DFT results

zinc-blende AlAs, P substituting for Al, using elemental reference phases for the atomic chemical potentials / HSE06 (remark: not checked against measurements) / defect formation energy at mid-gap 3.00 eV / energetically most favorable charge state, Fermi level halfway between VBM and CBM 1 e / formation energy at the VBM for charge state +2 1.12 eV / formation energy at the VBM for charge state +1 1.96 eV / formation energy at the VBM for charge state 0 3.20 eV / formation energy at the VBM for charge state -1 5.14 eV
Si2CN4 in Aea2, S on N's site, on the 8b site with 1 C neighbours at a mean 1.21 Å, with the pure elements as reservoirs / r2SCAN with HSE06 band edges (remark: not converged with the cell's size; not checked against measurements) / defect formation energy at mid-gap 2.48 eV / energetically most favorable charge state, Fermi level halfway between VBM and CBM 0.00 e